monoclinic CoCu2Al (C2/m), (010) surface plane, 5.4 Å film by PBEsol -> DOS within ~0.2 eV of E_F 0.679 states/eV per atom, largest on-site spin moment 1.324 Bohr magnetons
Mg2FeO4 (I41/amd), Co substituting for Mg, 1 in 8 by PBEsol -> DOS within ~0.4 eV of E_F 0.350 states/eV per atom, spin polarization ratio near the Fermi energy 94.95 %, net spin magnetic moment per cell 17 Bohr magnetons, largest on-site spin moment 3.255 Bohr magnetons
tetragonal Ti4CSb2 (I4/mmm), (001) surface plane, 14.0 Å film by r²SCAN+SOC -> DOS within ~0.2 eV of E_F 0.894 states/eV per atom
rhombohedral Ca2LaRuO6 (R-3), substitutional iridium impurity at the ruthenium site, 1 in 4 by r2SCAN -> net spin magnetic moment per cell 11 Bohr magnetons, largest on-site spin moment 2.101 Bohr magnetons
orthorhombic Ti2NbB4 (Immm), substitutional tin impurity at the niobium site, 1 in 5 by r2SCAN -> a-axis lattice constant 3.067 Å, b lattice parameter 3.345 Å, c-axis length 13.73 Å, ⟨d⟩ from the doped site to its 12 NNs 2.518 Å, change in average atomic volume 1.312 %
tetragonal WPtNi2 (I-4m2) by PBEsol -> Debye temperature from elastic wave velocities 378.4 K
monoclinic MgNi6In5 (C2/m), (100) surface plane, 13.1 Å film by PBEsol -> computed energy gap 0.00 eV
hexagonal WMoSe4 (P-6m2), neutral interstitial fluorine, 24-atom cell, from the pure elements by MS1 (remark: doubtful: it includes the strain energy of another functional's geometry) -> E_form 0.19 eV